Calculations on hexagonal ZnO (P63mc) in which Ta substitutes for 2.08% of the Zn (dopant concentration 8.8×10²⁰ cm⁻³) (periodically repeated neutral impurity with 3m point symmetry, at the pure host's r2SCAN lattice constants, SOC not included) with HSE06 on r2SCAN geometries (remark: not checked against measurements; its carriers are neither clearly free nor bound) yield a mean energy of the second-lowest Ta d level in the conduction band (above the valence band edge) of 5.39 eV, a bottom of the second-lowest Ta d level in the conduction band (above the valence band edge) of 5.32 eV, a top of the second-lowest Ta d level in the conduction band (above the valence band edge) of 5.56 eV, a filling of the second-lowest Ta d level in the conduction band of 0.0 % and a share on Ta of the second-lowest Ta d level in the conduction band of 48 %.